| Compound | Space group | Functional | Remark | Result |
|---|---|---|---|---|
| KGeO$_{6}$I | P312 | PBEsol | - | Hill shear modulus 30.49 GPa; Young's modulus (Voigt–Reuss–Hill average) 78.00 GPa; C11 186.8 GPa; C12 82.21 GPa; C13 18.36 GPa |
| Mg$_{2}$PbSiP$_{4}$ | I$\bar{4}$ | MACE-MPA-0 (machine-learned potential) | - | Hill shear modulus 19.81 GPa; Young's modulus (Voigt–Reuss–Hill average) 53.80 GPa; C11 83.67 GPa; C12 54.53 GPa; C13 53.49 GPa; C33 78.80 GPa |
| LaPdAsF | P4/nmm | PET-MAD-S 1.6 (machine-learned potential) | doubtful: it relaxed to a cell whose proportions differ from the given one's by over 8% | Hill shear modulus 38.50 GPa; Young's modulus (Voigt–Reuss–Hill average) 101.9 GPa; C11 167.0 GPa; C12 70.89 GPa; C13 81.23 GPa; C33 98.36 GPa |
| LaGaOSe2 | Pbcm | HSE06 | - | Hill shear modulus 37.76 GPa; Young's modulus (Voigt–Reuss–Hill average) 96.77 GPa; ω$_{max}$(Γ) of the simulation cell 677.2 cm-1; Poisson's ratio (Hill) 0.281; longitudinal wave speed c$_{L}$ in a polycrystal 4.452 km s⁻¹; isotropic aggregate V$_{S}$ 2.455 km s⁻¹ |
| BaPbI (barium lead iodide) | R$\bar{3}$m | rVV10 | - | Hill shear modulus 8.33 GPa; Young's modulus (Voigt–Reuss–Hill average) 21.97 GPa; C11 35.44 GPa; C12 19.53 GPa; C13 15.48 GPa; C33 20.50 GPa |
| LiHf2N3 | P-3m1 | PET-OMat-S (machine-learned potential) | - | Hill shear modulus 75.67 GPa; Young's modulus (Voigt–Reuss–Hill average) 190.8 GPa; C11 404.9 GPa; C12 102.8 GPa; C13 29.58 GPa; C33 180.9 GPa |
| FrTl$_{2}$TaO$_{4}$ (francium thallium tantalum oxide) | I$\bar{4}$2m | PET-MAD-S 1.6 (machine-learned potential) | - | Hill shear modulus 3.57 GPa; Young's modulus (Voigt–Reuss–Hill average) 10.37 GPa; C11 65.51 GPa; C12 35.86 GPa; C13 27.29 GPa; C33 39.76 GPa |
| Mn3FeAl6 | Amm2 | PET-OMat-S (machine-learned potential) | - | Hill shear modulus 51.33 GPa; Young's modulus (Voigt–Reuss–Hill average) 134.4 GPa; ω$_{max}$(Γ) of the simulation cell 385.6 cm-1; ΔH$_{mix}$ relative to Fe$_{2}$Al$_{3}$ (I4/mmm) and Mn$_{2}$Al$_{3}$ (I4/mmm) 8.022 meV atom⁻¹; Poisson's ratio (Hill) 0.309; longitudinal wave speed c$_{L}$ in a polycrystal 6.173 km s⁻¹ |
| RaGa$_{2}$H$_{6}$ (radium gallium hydride) | R3m | PET-MAD-S 1.6 (machine-learned potential) | - | Hill shear modulus 7.47 GPa; Young's modulus (Voigt–Reuss–Hill average) 19.40 GPa; C11 33.82 GPa; C12 24.42 GPa; C13 -0.87 GPa; C33 34.99 GPa |
| Ca2CdTeO6 | R3 | SevenNet-l3i5+D3(BJ) (machine-learned potential) | - | Hill shear modulus 40.81 GPa; Young's modulus (Voigt–Reuss–Hill average) 109.0 GPa; C11 201.8 GPa; C12 112.3 GPa; C13 72.96 GPa; C33 123.7 GPa |
| Cs$_{2}$Hg$_{3}$Ti$_{2}$S$_{8}$ (cesium mercury titanium sulfide) | P$\bar{1}$ | MACE-MPA-0 (machine-learned potential) | - | Hill shear modulus 5.10 GPa; Young's modulus (Voigt–Reuss–Hill average) 13.01 GPa; Poisson's ratio (Hill) 0.276; longitudinal wave speed c$_{L}$ in a polycrystal 1.958 km s⁻¹; isotropic aggregate V$_{S}$ 1.089 km s⁻¹; Debye temperature Θ$_{D}$ from the average sound velocity 114.4 K |
| CaN$_{2}$Cl$_{2}$ | C2/m | vdW-DF3-opt2 | - | Hill shear modulus 5.92 GPa; Young's modulus (Voigt–Reuss–Hill average) 14.98 GPa; Poisson's ratio (Hill) 0.265 |